Formula & Symmetry & System & Method & Remark & Substitution energy [eV] \\
\hline
Au1 Cu1 Mg1 O4 & Imma & Li replacing Mg, 1 in 4 & DFT-r2SCAN & - & 2.88 \\
Heusler FeCo2Ge & Fm-3m & Ti substituting for Co, 1 in 16 & MACE-MPA-0 (machine-learned potential) & - & -0.12 \\
In5AlP5Sb & P3m1 & S substituting for P (site 2 of 5), 1 in 15 & MACE-MPA-0+D3(BJ) (machine-learned potential) & - & -0.56 \\
Pb2 Se1 Te1 & P2/m & S replacing Se (site 2 of 2), 1 in 6 & PET-MAD-S 1.6 (machine-learned potential) & - & 0.09 \\
Hf1 N2 Sn2 Zr3 & P3m1 & Na replacing Zr (site 1 of 3), 1 in 12 & MS0 & doubtful: it includes the strain energy of another functional's geometry & 1.63 \\
Ta6 Ti1 W1 & Pm$\bar{3}$ & Zr replacing W, 1 in 4 & DFT-PBEsol & - & 0.58 \\
Ag2Bi2O2SSe & P4mm & P substituting for Se, 1 in 4 & HSE06+D3(BJ) & - & 2.13 \\
scheelite-type YVO$_{4}$ & - & Te replacing Y, 1 in 4 & DFT-PBEsol & - & 8.88 \\